| formula | space group | case | theory | calculated band gap [eV] |
|---|---|---|---|---|
| Ge2Sn3ZnO6 | P4mm | - | RS-DDH | 1.45 |
| Mg-Ti-Ag compound MgTiAg4 | Cmmm | uniaxially strained by +1.5% along [100], zero transverse strain | HSE12 | 0.00 |